Simulation summary

HfSSe (space group P-3m1, trigonal), 2D sheet, N = 3 layers | DFT-PBE (remark: doubtful) | ionisation energy: 5.9 eV
AlGaN2 (space group P3m1, trigonal), (11-20) face, 4.8 Å slab | DFT-PBE | ionisation energy: 5.4 eV
titanium(III) chloride, substitutional tin on the titanium site (SnTi) in a sheet, with 25% tin | DFT-PBE | ionisation energy: 5.3 eV
Ga4TeSe3 (space group P2/m), sheet, 1 layer | PBE+D3(BJ) (remark: doubtful) | ionisation energy: 5.4 eV
Rb4PCl (space group Pmn2_1, orthorhombic), (100) face, 10.7 Å slab | DFT-PBE | ionisation energy: 1.0 eV
digold trioxide (space group Fdd2, orthorhombic), (010) face, 9.6 Å slab | DFT-r2SCAN | ionisation energy: 6.7 eV
lutetium trifluoride (space group P-3m1, trigonal), (11-20) face, 7.7 Å slab | PW91 | ionisation energy: 8.3 eV
BiSbSeTe2, 2D sheet | HSE06@PBE (remark: doubtful) | ionisation energy: 5.9 eV
GaAlNP (space group Cm), (010) surface, 8.7 Å film | WC | ionisation energy: 4.8 eV
rh-indium sesquioxide, (0001) face, 9.8 Å slab | DFT-PBE | ionisation energy: 6.4 eV; vs observed: In2O3 (Ia-3): ionisation energy 8.15 eV
InSc2YN4 (space group I4/mmm, tetragonal), (100) face, 11.6 Å slab | DFT (LDA) | ionisation energy: 4.2 eV
AlInB2Sb4 (space group Cm, monoclinic), (010) face, 10.1 Å slab | DFT-PBEsol | ionisation energy: 4.5 eV